Calculated properties

r2SCAN meta-GGA predicts that a tellurium atom occupying an arsenic lattice site (Te_{As}) (site 1 of 3) in monoclinic In2Ga4As5Sb (C2, #5) (1-in-10 replacement) has a unit-cell parameter a of 17.75 Å, a b of 5.993 Å, a c lattice constant of 5.968 Å, a mean dopant–neighbour distance over the 4 closest atoms of 2.780 Å and a change in cell volume per atom of 3.604 %. optB88-vdW predicts that a zirconium atom occupying a tantalum lattice site (Zr_{Ta}) in CrB-type TaB (1-in-14 replacement) (remark: doubtful: it includes the strain energy of another functional's geometry) has a substitution energy E_sub of 0.2 eV.